With PET-MAD-S 1.6 (machine-learned potential), we obtain for MgCd4ZnTe6 (P3m1) a lowest zone-centre optic mode frequency (negative when imaginary) of 16.34 cm-1, a mean phonon thermal conductivity κph at a temperature of 300 K of 3.670 W/m·K, a lattice thermal conductivity perpendicular to the c axis at 300 K of 3.809 W/m·K, a lattice thermal conductivity κL along c at 300 K of 3.391 W/m·K and an average κL at 300 K (isotopically pure) of 3.739 W/m·K.

Calculations on NaO2Cl (C2/c) with DFT (r2SCAN) yield a lowest zone-centre optic mode frequency (negative when imaginary) of 78.78 cm-1, an average high-frequency dielectric constant of 2.547 and a static refractive index n(0) averaged over directions of 1.596.

With MACE-MPA-0 (machine-learned potential), we obtain for SrCaCdAsSb (Cmc21) (+2% uniaxial strain along [100]) a lowest zone-centre optic mode frequency (negative when imaginary) of 43.56 cm-1.

Calculations on TaW2B6 (R-3m) (-1.5% uniaxial strain along [11-20], other dimensions held) with DFT (PBEsol) yield a lowest zone-centre optic mode frequency (negative when imaginary) of 112.2 cm-1.

With PET-OMat-S (machine-learned potential), we obtain for Pt6AuMn (Fm-3m) (remark: not the ground state) a lowest zone-centre optic mode frequency (negative when imaginary) of 70.02 cm-1.

With DFT (r2SCAN), we obtain for CdBeSeTe (Pmm2) a lowest zone-centre optic mode frequency (negative when imaginary) of 67.16 cm-1, a mean phonon thermal conductivity κph at a temperature of 300 K of 8.562 W/m·K and an average κL at 300 K (isotopically pure) of 8.838 W/m·K.

With r²SCAN+D3(BJ), we obtain for CaAg2GeS4 (I222) a lowest zone-centre optic mode frequency (negative when imaginary) of 48.38 cm-1.

With rVV10, we obtain for Ta2NbVS8 (Pmm2) a lowest zone-centre optic mode frequency (negative when imaginary) of 21.61 cm-1.

Calculations on InAlPSb (P21/m) with DFT (PBEsol) yield a lowest zone-centre optic mode frequency (negative when imaginary) of 19.24 cm-1.

With DFT (PBEsol), we obtain for TiTaNbAl5 (P4/mmm) a lowest zone-centre optic mode frequency (negative when imaginary) of 136.1 cm-1, an e-ph resistivity at 300 K (I ∥ ab) of 14.67 uOhm cm, a c-axis ρe-ph at 300 K of 36.82 uOhm cm, an e-ph coupling constant of 0.198 and an electron mean free path λ (300 K) of 13.76 nm.

With HISS, we obtain for Gd3ScO (Pm-3m) (remark: not the ground state) a lowest zone-centre optic mode frequency (negative when imaginary) of 97.99 cm-1.

Calculations on CaTiF6 (Fm-3m) with DFT (PBEsol) yield a lowest zone-centre optic mode frequency (negative when imaginary) of 21.20 cm-1, an average high-frequency dielectric constant of 2.154, a static refractive index n(0) averaged over directions of 1.468 and an extraordinary minus ordinary refractive index of 0.000.

With PET-OMat-S (machine-learned potential), we obtain for Ni2Ga2Pb (P-3m1) a lowest zone-centre optic mode frequency (negative when imaginary) of 63.62 cm-1.

With DFT (r2SCAN), we obtain for HfTa2N (P4/nmm) (at 6 GPa) a lowest zone-centre optic mode frequency (negative when imaginary) of 75.55 cm-1.

Calculations on BaLaRuO4 (I4mm) with DFT (PBEsol) yield a lowest zone-centre optic mode frequency (negative when imaginary) of 81.86 cm-1.

Calculations on Sn7C (Pmm2) (+1.5% uniaxial strain along [001], other dimensions held) with SevenNet-l3i5 (machine-learned potential) yield a lowest zone-centre optic mode frequency (negative when imaginary) of 30.38 cm-1.